Calculated properties

| crystal | theory | remark | result |
|---|---|---|---|
| cubic PbTe(100)/cubic BaSnO3(100) interface | r2SCAN+rVV10 with HSE06 band edges | - | valence-band offset (PbTe minus BaSnO3) 2.37 eV; conduction-band offset (PbTe minus BaSnO3) 0.172 eV |
| R-3m PdCoO2(01-12) on R-3m PtCoO2(01-12) | r2SCAN+rVV10 | - | ideal work of separation 3.64 J/m^2; shortest interatomic distance across the interface 1.88 Å; junction contact potential -0.0132 eV |
| cubic SrHg(110) on a cubic SrF2(110) substrate, fit 2 | r2SCAN+rVV10 | this method failed a lab check: work of separation | ideal work of separation 0.860 J/m^2 |
| cubic BaO(100) on a high-temperature BaSiO3(001) substrate | r2SCAN+rVV10 | - | ideal work of separation 0.506 J/m^2; shortest interatomic distance across the interface 2.66 Å; interface dipole Δ -0.479 eV |